| Crystal | Space group | Functional | Result | experimental value |
|---|---|---|---|---|
| magnesium heptaboride | Imma, no. 74 | DFT (PBEsol) | bulk modulus 189 GPa | - |
| (11-20)-oriented zinc selenide surface | P63mc, no. 186 | r2SCAN+rVV10 | semilocal electron affinity 4.06 eV; semilocal ionisation energy 5.95 eV | ZnSe (F-43m): electron affinity = 4.09 eV (300 K), ionisation energy = 6.7 eV (approximate value) |